Simulation summary

formula, symmetry, case, functional, remark, ideal cleavage strength (rigid separation) [GPa], separation δ at maximum traction [angstrom]
titanium (Ti), P6₃/mmc, "mode I cleavage on (11-20), bulk interplanar distance at the cut d = 1.47 Å", r²SCAN, "not checked against measurements; in r2SCAN the structure is unstable, or nearly so, even before it's strained; r2SCAN probably overstates the clean faces' magnetism", 20.9, 0.65